First-principles data

crystal; space group; functional; theoretical band gap [eV]
MgHgTe2; R3m; DD-r²SCANH with spin-orbit coupling; 0.91